DFT results

[PET-OMat-S (machine-learned potential)] Pd3Fe (space group P63/mmc): GH = 42.30 GPa, E_Hill = 115.8 GPa, second-order elastic constant C11 = 218.8 GPa, second-order elastic constant C12 = 119.5 GPa, second-order elastic constant C13 = 99.25 GPa, second-order elastic constant C33 = 245.2 GPa